Computed values

WSi2 (C11b), (114)[1-10] symmetric tilt GB, Co on Si site, one solute atom per 0.82 nm² / DFT (r2SCAN) (remark: not checked against measurements; may not be fully relaxed) / lowest segregation energy, referenced to a substitutional site in bulk WSi2 (negative values favour segregation): -2.27 eV
Cu substituting for Si at the coincidence interface of tetragonal WSi2(110) with N-terminated TiN(111), substituting on the most open Si site, one solute atom per 0.71 nm², matched at 4:9 surface cells, rotated by 0.2°, TiN strained by 1.2% and 0.4% / DFT (r2SCAN) (remark: not checked against measurements; an idealized interface, with no sites tried inside the TiN) / energy of the segregated solute minus that of the solute on a substitutional site in bulk WSi2: 0.08 eV